Crystal, Space group, Theory, Result
Ag₂Cd₃(P₂O₇)₂, P1̄, r2SCAN, electron m* at 9° relative to [111̄] 0.42 m_0; me* at 26° from the (100) plane normal 0.45 m_0; electron m* at 11° relative to [11̄1̄] 0.48 m_0
lanthanum palladium platinum phosphide (La₂Pd₂Pt₄P), I4/mmm, r2SCAN, average net Bader charge per La atom 1.67 e; average net Bader charge per Pd atom -0.30 e; average net Bader charge per Pt atom -0.71 e; average net Bader charge per P atom 0.11 e
NpPt3, P63/mmc, r2SCAN, magnetization 0.010 T; spin polarisation P(EF) 46 %
intermetallic LaRhZn₃, P2₁/m, r2SCAN, real permittivity ε′ at 633 nm -1.2; ε2 at 633 nm 22
SrLa2Cu2O6, I4/mmm, HSE06, calculated minimum vertical gap between the valence and conduction bands 3.23 eV
thallium rhodium bromide (Tl₂RhBr₆), Fm3̄m, r²SCAN+rVV10, abs(m_spin) on Rh (SOC) 0.38 Bohr magnetons; net spin magnetisation including spin-orbit coupling 0.85 μB per formula unit
silver tantalum oxide (AgTa₃O₈), P2₁/c, r2SCAN, calculated minimum vertical gap between the valence and conduction bands 2.71 eV; calculated Eg^SOC 2.53 eV
vanadium manganese arsenide (VMnAs), Amm2, r2SCAN, formation energy from the elements -0.39 eV atom⁻¹
SnAsN, P2₁/c, r²SCAN+rVV10, average QTAIM atomic volume of Sn 23.6 Å3; average QTAIM atomic volume of As 30.7 Å3; average QTAIM atomic volume of N 19.4 Å3
ordered BaGe₀.₅Si₀.₅, Amm2, r2SCAN, "CIE 1976 lightness 69; color coordinate a* 1; color parameter b* -4; CIE 1976 a,b chroma 4"
La2Ni2Ga3Sn, Cmmm, r2SCAN, average volume per atom 20.7 Å³ per atom
manganese titanium sulfide (MnTiS₄), C2/m, HSE06, calculated minimum vertical gap between the valence and conduction bands 0.81 eV
intermetallic HfPdAl₂, P4/mmm, r2SCAN, "CIE 1976 lightness 78; color coordinate a* 1; color parameter b* 4; CIE 1976 a,b chroma 4"
La₂NF, R3̄m, r2SCAN, plasma frequency ωp 4.18 eV; r.m.s. Fermi speed 6.29 ×10⁵ m/s; ρ0λ product 18.6 ×10⁻¹⁶ Ω m²; lowest free-carrier plasma energy 2.67 eV; plasma frequency along the direction where it is highest 4.75 eV; resistivity scaling figure of merit ρλ for the best axis 14.7 ×10⁻¹⁶ Ω m²
rubidium bismuth mercury iodide (RbBiHgI₆), P312, r²SCAN+rVV10, average net Bader charge per Rb atom 0.83 e; average net Bader charge per Bi atom 1.22 e; average net Bader charge per Hg atom 0.57 e; average net Bader charge per I atom -0.44 e
CsAu(N3)4, C2/c, r2SCAN, average volume per atom 17.2 Å³ per atom
intermetallic NbPd₂Pt, Pmmn, r2SCAN, elastic modulus c11 368 GPa; elastic modulus c12 140 GPa; elastic modulus c13 168 GPa; elastic modulus c22 398 GPa; elastic modulus c23 158 GPa; elastic modulus c33 349 GPa
intermetallic Pt₅AuZn₆, Cmmm, r2SCAN, imaginary part of the interband dielectric function at 3 eV 9.9; imaginary part of the interband dielectric function at 5 eV 6.9
Ba2Pd4AgBi3, P-4m2, r²SCAN+rVV10, optical reflectivity R at 450 nm 35 %; optical reflectivity R at 550 nm 45 %; optical reflectivity R at 633 nm 49 %; optical reflectivity R at 650 nm 49 %
intermetallic Ag₇Ga₃, C2/m, r2SCAN, real permittivity ε′ at 633 nm -22; ε2 at 633 nm 13
calcium iridium palladium germanide (CaIrPdGe₂), I4̄m2, r2SCAN, nearest-neighbour bond length d(Ir–Ge) 2.48 Å; nearest-neighbour bond length d(Pd–Ge) 2.48 Å; nearest-neighbour bond length d(Ca–Ge) 3.23 Å
intermetallic FePt₈Al₂, C2/m, r2SCAN, magnetic moment at the Fe site 3.45 Bohr magnetons
intermetallic Ba₂MgGa₄Al₃, P4̄m2, r2SCAN, imaginary part of the interband dielectric function at 3 eV 17; imaginary part of the interband dielectric function at 5 eV 4.8
Ti2Ni2PtCuAl2, P-4m2, r2SCAN, PDOS(EF) of titanium 3d orbitals per eV per atom of Ti 0.91; PDOS(EF) of nickel 3d orbitals per eV per atom of Ni 0.68; PDOS(EF) of platinum 5d orbitals per eV per atom of Pt 0.37; PDOS(EF) of copper 3d orbitals per eV per atom of Cu 0.092; PDOS(EF) of aluminum 3p orbitals per eV per atom of Al 0.25
Mn₂O(PO₄), C2/c, r²SCAN+U shifted to the HSE06 gap, static index of refraction (electronic only) 1.96; clamped-ion dielectric permittivity ε(∞) 3.85; optical constant n at 589 nm 2.57; long-wavelength birefringence 0.317; birefringence Δn at 589 nm 1.338; lowest photon energy with direct absorption coefficient α_dir ≥ 1 μm⁻¹ 2.10 eV
sodium mercury gold selenide (NaHgAuSe₂), Pccm, r²SCAN+rVV10, electron occupation of the 5d subshell per mercury atom 10; occupied Hg 5d band centre relative to the VBM -6.31 eV; electron occupation of the 5d subshell per gold atom 9.6; occupied Au 5d band centre relative to the VBM -3.19 eV; electron occupation of the 4p subshell per selenium atom 4.9; occupied Se 4p band centre relative to the VBM -2.23 eV
Ca₂SbAt, R3̄m, HSE06, calculated minimum vertical gap between the valence and conduction bands 1.76 eV; calculated Eg^SOC 1.51 eV; calculated direct band gap with SOC 1.51 eV
intermetallic LaMgNiAl, Cmc2₁, r2SCAN, unscreened intraband plasma energy 2.70 eV; smallest principal Drude plasma energy ħω_p 2.52 eV; energy of the lowest plasmon mode 12.84 eV; solar absorptivity of the opaque material 42 %; visible light transmittance of a 10 nm film 18 %; spectral width of the indefinite-permittivity range 0.00 eV
intermetallic Ba₁₂IrPd₆, R3̄, r2SCAN, average net Bader charge per Ba atom 1.02 e; average net Bader charge per Ir atom -2.01 e; average net Bader charge per Pd atom -1.70 e
tungsten aluminum silicide (WAlSi), I4mm, r2SCAN, absorption cross section per unit volume of a small sphere in water from 400 to 700 nm 8.1 μm²/μm³; absorption cross section per unit volume of a small sphere in water from 700 to 1350 nm 6.1 μm²/μm³
vanadium cobalt ruthenium silicide (VCoRuSi), F4̄3m, HSE06, calculated VBM–CBM gap 0.46 eV
TlMnF4, C2/c, r²SCAN+U shifted to the HSE06 gap, lowest photon energy with direct absorption coefficient α_dir ≥ 1 μm⁻¹ 3.60 eV; calculated excess of the optical onset over the energy gap 0.03 eV; lowest photon energy with direct absorption coefficient α_dir ≥ 10 μm⁻¹ 3.69 eV; direct absorption coefficient at 589 nm 0.00 per μm; ideal PCE at 0.5 μm absorber thickness (direct transitions only) 0.9 %